Calculated properties

HfZrSi₂Se₂ (Imma) / GGA-PBEsol / energy of mixing from ZrSiSe and HfSiSe in the P4/nmm structure: -0.066 meV/atom